DFT results

r²SCAN + spin-orbit coupling gives holes in Ba2Te3 in P-1 (remark: The undoped crystal's own electrons and holes change the coefficient by 10 μV/K or more up to 10¹⁸ per cm³ at 900 K, and the second set's often at heavier doping and lower temperature too. Those values hang on the gap, and on giving electrons and holes the same relaxation time. r2SCAN usually makes a gap too narrow. HSE06 gives these bands a gap of 1.41 eV) a Seebeck coefficient at 300 K (doping 1e+18 per cm³) of 583 μV/K, a Seebeck coefficient at 300 K (doping 1e+19 per cm³) of 386 μV/K, a Seebeck coefficient at 300 K (doping 1e+20 per cm³) of 203 μV/K and a Seebeck coefficient at 300 K (doping 1e+21 per cm³) of 68 μV/K.